Calculated properties

trigonal HfTaNbC3 (P-3m1, #164) by PET-OMat-S (machine-learned potential) -> E_form -0.75 eV per atom